C1 P2 Sr2 Y2 (P4mm, #99) | r²SCAN (remark: the magnetic order is undecided) | magnetization M 0.06 μ_B/atom
Mn4Fe3Sb3 (I4/mmm) | r2SCAN+rVV10 (remark: the magnetic order is undecided) | magnetization M 0.29 μ_B/atom
O4 Se1 Te1 (P2₁, #4) | r2SCAN+rVV10 | magnetization M 0.00 μ_B/atom
Hf1 Nb1 Ni2 (P2₁/m, #11) | r²SCAN | magnetization M 0.00 μ_B/atom
Al1 H4 N1 Na4 (P3m1, #156) | r2SCAN+rVV10 | magnetization M 0.00 μ_B/atom
Ag1 Cu3 S8 (C2/m, #12) | r2SCAN+rVV10 | magnetization M 0.00 μ_B/atom
alluaudite-type Na₂MnFe₂(PO₄)₃ | r2SCAN+U | magnetization M 0.00 μ_B/atom
Co3Ni4 (Cmcm) | r²SCAN | magnetization M 1.23 μ_B/atom
Cr1 Fe2 Lu1 O6 (P1, #1) | r2SCAN+U | magnetization M 0.12 μ_B/atom
Bi3 In1 O6 (R3̄, #148) | r²SCAN | magnetization M 0.00 μ_B/atom
Ag2TiF6 (P42/mnm) | r²SCAN | magnetization M 0.00 μ_B/atom
Br2 Ca10 Cl2 Cs5 F21 (Cmcm, #63) | r²SCAN | magnetization M 0.00 μ_B/atom
CsCl-type TiBe | GGA-PBEsol | magnetization M 0.00 μ_B/atom
Ba1 N4 Ti2 Zn1 (Ama2, #40) | r2SCAN+rVV10 | magnetization M 0.00 μ_B/atom
CsVWO6 (Cc) | HSE | magnetization M 0.00 μ_B/atom
Ba5 P3 Zr2 (P2₁/c, #14) | r²SCAN | magnetization M 0.04 μ_B/atom